DFT results

ZrSn3Te5Se3 [P1] was studied in rVV10, where its B$_0$ equals 31 GPa. Within HSE06, AuBa$_2$As [R$\bar{3}$m] is found to have an electron effective mass of 0.30 mₑ. ZnNiSc$_2$Si$_2$ [Pmm2] was studied in HISS, where its calculated energy gap equals 0.00 eV. Pb$_2$TeBr$_2$ [R$\bar{3}$m] (at the lattice parameters of Pb$_2$TeI$_2$) was studied in r2SCAN+rVV10, where its lowest ω$_{opt}$(Γ) (< 0 if imaginary) equals 37.51 cm-1. Zn$_2$Rb$_2$OSe$_2$ [C2/m] was studied in PBEsol, where its atomic volume equals 23.4 A^3/atom. Within PET-OMAD-S (machine-learned potential), Pd$_2$MgCaGe$_2$ [P$\bar{3}$m1] is found to have a B$_0$ of 81 GPa. Li2MgHgAs2 [P-4m2] was studied in PBEsol, where its atomic volume equals 20.0 A^3/atom. Within vdW-DF-cx, SnAu$_4$ [I4/m] is found to have a density of states within about 0.4 eV of the Fermi energy of 0.319 states/eV per atom.